{"compound": "monoclinic Hf5C4N", "space_group": "C2/m", "system": "titanium on the hafnium site (site 1 of 3), 1 in 15", "method": "HSE", "electronic density of states near the Fermi level (within about 0.4 eV) [states/eV per atom]": 0.122}
{"compound": "orthorhombic MoNi5", "space_group": "Cmmm", "method": "HSE", "electronic density of states near the Fermi level (within about 0.4 eV) [states/eV per atom]": 0.547}
{"compound": "rhombohedral ZrTi3NbN5", "space_group": "R3m", "system": "neutral missing titanium atom (site 3 of 3), 40-atom cell", "method": "GGA-PBEsol", "remark": "doubtful: the cells may differ in a second way, such as a distortion that only some of them made, so their differences needn't come from the stated change", "electronic density of states near the Fermi level (within about 0.4 eV) [states/eV per atom]": 0.365}
{"compound": "cubic Nb3Rh", "space_group": "Pm-3n", "method": "N12", "electronic density of states near the Fermi level (within about 0.4 eV) [states/eV per atom]": 0.939}
{"compound": "tetragonal W3Mo3Pt2", "space_group": "P-4m2", "system": "neutral missing platinum atom (next to 8 Mo and 4 W), 32-atom cell", "method": "SCAN", "electronic density of states near the Fermi level (within about 0.4 eV) [states/eV per atom]": 0.806}
{"compound": "orthorhombic TiNbZnSn", "space_group": "Pmmm", "system": "neutral tin on the titanium site, 32-atom cell", "method": "GGA-PBEsol", "electronic density of states near the Fermi level (within about 0.4 eV) [states/eV per atom]": 0.522}
{"compound": "tetragonal Ca2Rh4InSb3", "space_group": "P-4m2", "system": "neutral missing antimony atom (5-fold site), 30-atom cell", "method": "r²SCAN", "electronic density of states near the Fermi level (within about 0.4 eV) [states/eV per atom]": 0.548}
{"compound": "6R-tantalum disulphide", "system": "calcium on the tantalum site (site 2 of 2), 1 in 8", "method": "r²SCAN", "electronic density of states near the Fermi level (within about 0.4 eV) [states/eV per atom]": 0.369}